Computed values

| compound | space group | method | unscreened plasma energy of free electrons [eV] | least unscreened plasma energy over polarisations [eV] | lowest plasmon [eV] | sunlight absorbed by an opaque piece [%] | daylight through a 10 nm film [%] | width of hyperbolic range [eV] |
|---|---|---|---|---|---|---|---|---|
| Sc₃Mg₃PtSi₂ | P6̄2m, #189 | r²SCAN | 2.51 | 1.76 | 14.95 | 47 | 25 | 0.01 |